DFT results

GeSiCSn (R3m)
functional: PBE
density of states N(E) averaged over approximately EF ± 0.4 eV: 0.059 states/eV per atom

Sc₄Fe₃CoRh₄ (P2/m)
functional: PBE
density of states N(E) averaged over approximately EF ± 0.4 eV: 0.893 states/eV per atom
spin polarization ratio near the Fermi energy: -15.97 %
largest single-site spin moment (m_max): 2.380 Bohr magnetons
formation energy referenced to the Imma phases of ScFeRh and ScCoRh: -3.490 meV/atom

TiTaSi₄ (Amm2), neutral silicon vacancy (site 4 of 4), 30-atom cell
functional: PBE
density of states N(E) averaged over approximately EF ± 0.4 eV: 0.307 states/eV per atom

Ru2Al3 (I4/mmm), neutral Al-on-Ru antisite, 25-atom cell
functional: PBEsol
density of states N(E) averaged over approximately EF ± 0.4 eV: 0.313 states/eV per atom

ordered Sn₀.₂₅Ge₀.₇₅ (P4̄m2), neutral tin antisite on the germanium site (next to 4 Ge), 32-atom cell
functional: r²SCAN
density of states N(E) averaged over approximately EF ± 0.4 eV: 0.036 states/eV per atom

TiNbSi₄ (P2₁/m)
functional: r²SCAN
density of states N(E) averaged over approximately EF ± 0.4 eV: 0.372 states/eV per atom

ordered TiSe₀.₅S₀.₅ (Pmm2), under +1.2% of biaxial strain in the (010) plane ({11-20} on the underlying hexagonal axes)
functional: GFN1-xTB (tight binding)
remark: doubtful: it relaxed to a cell whose proportions differ from the given one's by over 8%
density of states N(E) averaged over approximately EF ± 0.4 eV: 2.801 states/eV per atom

C15 TaCo₂ (Fd3̄m)
functional: PBE
density of states N(E) averaged over approximately EF ± 0.4 eV: 1.436 states/eV per atom
spin polarization ratio near the Fermi energy: -14.34 %
largest single-site spin moment (m_max): 0.393 Bohr magnetons

ordered Hf₀.₄Zr₀.₄Ti₀.₂N (R3m), neutral hydrogen interstitial, 40-atom cell
functional: r²SCAN
density of states N(E) averaged over approximately EF ± 0.4 eV: 0.310 states/eV per atom

Ti₃Ta₃Al₂C₄ (P3̄m1), neutral titanium self-interstitial, 48-atom cell
functional: r²SCAN
density of states N(E) averaged over approximately EF ± 0.4 eV: 0.333 states/eV per atom

TiV₃Al₂C₂ (P3m1)
functional: r²SCAN
density of states N(E) averaged over approximately EF ± 0.4 eV: 0.487 states/eV per atom

NaAsH₆ (R3̄m)
functional: WC
density of states N(E) averaged over approximately EF ± 0.4 eV: 0.071 states/eV per atom

Mg₆CuSb (Amm2)
functional: r²SCAN
density of states N(E) averaged over approximately EF ± 0.4 eV: 0.304 states/eV per atom

B2 ruthenium monoaluminide, neutral aluminum antisite on the ruthenium site, 32-atom cell
functional: PBEsol
density of states N(E) averaged over approximately EF ± 0.4 eV: 0.642 states/eV per atom

ordered Si₀.₅Ge₀.₁₂₅Sn₀.₃₇₅ (P2), bismuth at the silicon position (site 1 of 3), 12.5% Bi
functional: PBE
density of states N(E) averaged over approximately EF ± 0.4 eV: 0.190 states/eV per atom

Ti₂Cu (I4/mmm)
functional: PBEsol
density of states N(E) averaged over approximately EF ± 0.4 eV: 0.775 states/eV per atom

Ta₂NbC₃ (P3̄m1)
functional: PBEsol
density of states N(E) averaged over approximately EF ± 0.4 eV: 0.317 states/eV per atom

ordered Ir₂NiPdGe₁.₅Si₂.₅ (Pm)
functional: PBE
density of states N(E) averaged over approximately EF ± 0.4 eV: 0.310 states/eV per atom

HfZrCN (R3m), neutral hafnium vacancy, 28-atom cell
functional: LDA
density of states N(E) averaged over approximately EF ± 0.4 eV: 0.181 states/eV per atom

molybdenum mononitride (P6₃/mmc), sulfur at the nitrogen position, 1 in 16
functional: PBE
density of states N(E) averaged over approximately EF ± 0.4 eV: 0.434 states/eV per atom

Sc₃NSe₃ (P6̄2m), neutral scandium antisite on the selenium site, 28-atom cell
functional: LDA
density of states N(E) averaged over approximately EF ± 0.4 eV: 0.449 states/eV per atom

TiPtSi₂ (Pm), neutral platinum vacancy (next to 2 Pt, 6 Si and 2 Ti), 32-atom cell
functional: PBEsol
density of states N(E) averaged over approximately EF ± 0.4 eV: 0.634 states/eV per atom

Ba₂Mg (I4/mcm)
functional: RPBE
density of states N(E) averaged over approximately EF ± 0.4 eV: 1.242 states/eV per atom

WMo4C5 (Amm2), neutral W-on-Mo antisite (site 1 of 2), 30-atom cell
functional: r²SCAN
density of states N(E) averaged over approximately EF ± 0.4 eV: 0.185 states/eV per atom